Computed values

Y2Sc2CBi2 (space group No. 139)
functional: r²SCAN
G: 42.3 GPa
elastic modulus (E): 107 GPa
Poisson's ratio (μ): 0.26
calculated density: 7.02 g/cm³
bulk modulus under hydrostatic loading: 74.8 GPa
universal anisotropy: 1.4

Sc2MnZn3 (space group No. 194)
functional: r²SCAN
absolute value of eQV_zz/h at the zinc nucleus: 7.60 MHz
frequency of the uppermost Zn NQR line: 2.17 MHz

AgMn6(P3O10)(P2O7)2 (space group No. 11)
functional: r2SCAN+U
per-atom electron population of the occupied Ag(4d) states: 10
Ag 4d-band center vs. VBM (occupied states): -2.24 eV
per-atom electron population of the occupied Mn(3d) states: 5.2
Mn 3d-band center vs. VBM (occupied states): -2.32 eV
per-atom electron population of the occupied P(3p) states: 1.1
P 3p-band center vs. VBM (occupied states): -6.85 eV

TlSrScCl6 (space group No. 163)
functional: r2SCAN+rVV10
electron DOS mass mde: 5.3 m0
effective density of states at the conduction band edge at room temperature: 3.1e+20 cm⁻³
spacing of the two lowest CBs: 0.01 eV
hole effective mass: 0.88 m0
valence band DOS mass: 0.85 m0
effective DOS Nv (T = 300 K): 2e+19 cm⁻³

ZrPd (space group No. 63)
functional: r²SCAN
incompressibility: 147 GPa

MnGe2Te2F2 (space group No. 115)
functional: r2SCAN shifted to the HSE06 gap
real part of the refractive index at 589 nm with the electric field perpendicular to c: 4.76
refractive index nc at 589 nm: 3.78

MgZrGa2 (space group No. 123)
functional: r²SCAN
imaginary dielectric function ε2 (interband only) at 3 eV: 19
imaginary dielectric function ε2 (interband only) at 5 eV: 11

MgNi6Sn (space group No. 187)
functional: r²SCAN
incompressibility: 162 GPa

LiPdIrF6 (space group No. 163)
functional: r²SCAN
mean Li Bader volume: 2.8 Å3
mean Pd Bader volume: 15.2 Å3
mean Ir Bader volume: 13.7 Å3
mean F Bader volume: 12.7 Å3

Cs2Si2Se5 (space group No. 15)
functional: HSE06
calculated minimum vertical gap between the valence and conduction bands: 3.54 eV
calculated fundamental gap including spin–orbit effects: 3.52 eV

Ni2Pt2SnSi (space group No. 99)
functional: r²SCAN
N(EF) including spin-orbit coupling: 0.23 per eV per atom

Ta2Ru5Si (space group No. 55)
functional: r²SCAN
bare Drude plasma energy: 3.21 eV
lowest unscreened intraband plasma energy over electric-field directions: 2.74 eV
solar energy absorption of an opaque layer: 45 %
T_vis of a 10 nm film: 17 %
bandwidth of hyperbolic dispersion: 0.00 eV
⟨ε2^inter⟩ (800–2500 nm): 37